First-principles data

Within hybrid DFT (HSE06), BaMgSi3 in I-4m2 is found to have an elastic stiffness constant C33 of 59.84 GPa, an elastic stiffness constant C44 of 12.86 GPa, a ν (Hill average) of 0.371, a longitudinal sound speed in the polycrystalline material of 4.405 km/s, a speed of sound (shear waves, polycrystal) of 1.994 km/s and an elastic-constant Debye temperature TD of 237.9 K. Within hybrid DFT (HSE06), SrMg2Sn2 in I4/mmm is found to have an elastic stiffness constant C33 of 49.00 GPa, an elastic stiffness constant C44 of 1.64 GPa, a ν (Hill average) of 0.441, a longitudinal sound speed in the polycrystalline material of 2.933 km/s, a speed of sound (shear waves, polycrystal) of 0.950 km/s and an elastic-constant Debye temperature TD of 104.6 K. Within DFT (r2SCAN), Ti2NbN3 in I4/mmm is found to have an elastic stiffness constant C33 of 639.3 GPa, an elastic stiffness constant C44 of 144.7 GPa, a ν (Hill average) of 0.252, a longitudinal sound speed in the polycrystalline material of 9.223 km/s, a speed of sound (shear waves, polycrystal) of 5.307 km/s and an elastic-constant Debye temperature TD of 815.2 K. Within DFT (PBEsol), Ru3CdSiGe in I4/mmm is found to have an elastic stiffness constant C33 of 281.4 GPa, an elastic stiffness constant C44 of 68.40 GPa, a ν (Hill average) of 0.328, a longitudinal sound speed in the polycrystalline material of 5.533 km/s, a speed of sound (shear waves, polycrystal) of 2.799 km/s and an elastic-constant Debye temperature TD of 387.9 K. Mg2LaAs2 in P-3m1 was studied in DFT (PBEsol), where its elastic stiffness constant C33 equals 105.9 GPa, its elastic stiffness constant C44 equals 51.27 GPa, its ν (Hill average) equals 0.255, its longitudinal sound speed in the polycrystalline material equals 4.987 km/s, its speed of sound (shear waves, polycrystal) equals 2.860 km/s and its elastic-constant Debye temperature TD equals 329.8 K. Within rev-vdW-DF2, TaNbCSe2 in P3m1 is found to have an elastic stiffness constant C33 of 65.09 GPa, an elastic stiffness constant C44 of 17.75 GPa and a ν (Hill average) of 0.224. BaAuSi in P63/mmc was studied in DFT (PBEsol), where its elastic stiffness constant C33 equals 83.70 GPa, its elastic stiffness constant C44 equals 23.58 GPa, its Drude ħω_p (rms average over x, y and z) equals 4.579 eV, its ωp (basal plane) equals 5.443 eV, its unscreened plasma frequency along c equals 1.911 eV and its orientation-averaged ρλ product equals 14.83 10⁻¹⁶ Ω m². Sn2CGe in P3m1 was studied in DFT (PBEsol), where its elastic stiffness constant C33 equals 159.7 GPa, its elastic stiffness constant C44 equals 32.25 GPa, its ν (Hill average) equals 0.304, its empirical Vickers hardness estimate equals 5.072 GPa, its longitudinal sound speed in the polycrystalline material equals 4.402 km/s and its speed of sound (shear waves, polycrystal) equals 2.335 km/s.